Calculations on Co<sub>5</sub>Al in P4/mmm with PBEsol+DMFT yield a largest paramagnetic-state d-shell local moment at long times of 0.909 Bohr magnetons, a maximum short-time (τ = 0) d-shell moment of 1.664 Bohr magnetons and an effective mass enhancement of 2.345.
Calculations on Ni<sub>2</sub>SnCuIn<sub>2</sub> in P3m1 with PBEsol+DMFT yield a largest paramagnetic-state d-shell local moment at long times of 0.059 Bohr magnetons, a maximum short-time (τ = 0) d-shell moment of 0.960 Bohr magnetons and an effective mass enhancement of 1.211.
Calculations on Mn<sub>2</sub>Ag in I4/mmm with PBEsol+DMFT (remark: not the ground state) yield a largest paramagnetic-state d-shell local moment at long times of 3.719 Bohr magnetons and a maximum short-time (τ = 0) d-shell moment of 3.830 Bohr magnetons.
Calculations on Cu<sub>2</sub>MnCl<sub>4</sub> in I-4 with PBEsol+DMFT yield a largest paramagnetic-state d-shell local moment at long times of 4.864 Bohr magnetons and a maximum short-time (τ = 0) d-shell moment of 4.877 Bohr magnetons.
Calculations on HfMoNb in P4/nmm with PBEsol+DMFT yield a largest paramagnetic-state d-shell local moment at long times of 0.133 Bohr magnetons, a maximum short-time (τ = 0) d-shell moment of 1.734 Bohr magnetons and an effective mass enhancement of 1.077.
Calculations on VTaGe in I4/mmm with PBEsol+DMFT yield a largest paramagnetic-state d-shell local moment at long times of 0.934 Bohr magnetons, a maximum short-time (τ = 0) d-shell moment of 2.130 Bohr magnetons and an effective mass enhancement of 1.859.
With PBEsol+DMFT, we obtain for RuAlCo in Pmm2 (remark: not the ground state) a largest paramagnetic-state d-shell local moment at long times of 0.689 Bohr magnetons, a maximum short-time (τ = 0) d-shell moment of 1.597 Bohr magnetons and an effective mass enhancement of 1.873.
With PBEsol+DMFT, we obtain for Ti<sub>3</sub>Au<sub>5</sub> in P4/mmm (+2.25% shear strain between [001] and [100]) a largest paramagnetic-state d-shell local moment at long times of 0.422 Bohr magnetons, a maximum short-time (τ = 0) d-shell moment of 1.699 Bohr magnetons and an effective mass enhancement of 1.411.
Calculations on TiMnIrNi in P4<sub>2</sub>/mmc (on the lattice of TiMnIrRu) with PBEsol+DMFT yield a largest paramagnetic-state d-shell local moment at long times of 3.662 Bohr magnetons and a maximum short-time (τ = 0) d-shell moment of 3.805 Bohr magnetons.
Calculations on Mn2IrCo3Ga2 in P-4m2 with PBEsol+DMFT yield a largest paramagnetic-state d-shell local moment at long times of 3.405 Bohr magnetons and a maximum short-time (τ = 0) d-shell moment of 3.596 Bohr magnetons.
With PBEsol+DMFT, we obtain for Li<sub>2</sub>NiBr<sub>5</sub> in Cm a largest paramagnetic-state d-shell local moment at long times of 0.407 Bohr magnetons, a maximum short-time (τ = 0) d-shell moment of 1.214 Bohr magnetons and an effective mass enhancement of 1.918.
With PBEsol+DMFT, we obtain for Ba3FeSn2O9 in P-3m1 (at 10 GPa) a largest paramagnetic-state d-shell local moment at long times of 3.739 Bohr magnetons and a maximum short-time (τ = 0) d-shell moment of 3.900 Bohr magnetons.
Calculations on W<sub>4</sub>Ru<sub>3</sub>Co in I4/mmm (on the lattice of Ta4Ru3Co) with PBEsol+DMFT yield a largest paramagnetic-state d-shell local moment at long times of 1.204 Bohr magnetons, a maximum short-time (τ = 0) d-shell moment of 1.709 Bohr magnetons and an effective mass enhancement of 2.257.
Calculations on Y2Pt3PdSn2 in P3m1 with PBEsol+DMFT yield a largest paramagnetic-state d-shell local moment at long times of 0.000 Bohr magnetons, a maximum short-time (τ = 0) d-shell moment of 0.715 Bohr magnetons and an effective mass enhancement of 1.002.
Calculations on Hf<sub>3</sub>Zr<sub>3</sub>FeBi<sub>2</sub> in P-62m with PBEsol+DMFT yield a largest paramagnetic-state d-shell local moment at long times of 0.400 Bohr magnetons, a maximum short-time (τ = 0) d-shell moment of 1.791 Bohr magnetons and an effective mass enhancement of 1.133.
With PBEsol+DMFT, we obtain for tetragonal AgCd$_{2}$V in P4/mmm, tetragonal a largest paramagnetic-state d-shell local moment at long times of 3.765 Bohr magnetons and a maximum short-time (τ = 0) d-shell moment of 3.906 Bohr magnetons.